Calculated properties

Bi3Te2Se2(110) surface (space group C2/m), 12.5-Å-thick slab by BEEF-vdW -> work function Φ 4.3 eV
W5Mo(110) surface (space group C2/m), 12.0-Å-thick slab by HSE06 -> work function Φ 4.1 eV
RhCu4Zn5 (space group P4/mmm), (110) surface, 4.2 Å film by rev-vdW-DF2 -> work function Φ 4.8 eV
La2Ru2Al (space group Immm), (100) surface, 4.0 Å film by rev-vdW-DF2 -> work function Φ 2.9 eV
Heusler TiPd2Al(110) surface (space group Fm-3m), 15.3-Å-thick slab by PBEsol -> work function Φ 4.4 eV
Au3Cu2In(010) surface (space group Cmmm), 12.9-Å-thick slab by WC -> work function Φ 4.6 eV
NbPd7(100) surface (space group I4/mmm), 9.8-Å-thick slab by r2SCAN -> work function Φ 4.8 eV
Mg2PtSn(0001) surface (space group P63/mmc), 16.9-Å-thick slab by r2SCAN -> work function Φ 2.6 eV
Zn4Al, thin film exposing the (10-11) face, thickness ≈ 10 Å, indexed as {733} in the underlying cubic cell, Li substituted for the outermost Zn by r2SCAN -> work function Φ 3.5 eV
Pt5Zn4Ga (space group P4/mmm), (101) surface, 8.4 Å film by PBEsol -> work function Φ 5.0 eV
FeCo4(101) surface (space group I4/m), 7.6-Å-thick slab by TASK -> work function Φ 3.7 eV
GeSb2Te4, neutral vacancy on the tellurium sublattice (VTe) (next to 6 Sb) in a sheet, 28 atoms/cell by r2SCAN (remark: doubtful) -> work function Φ 5.0 eV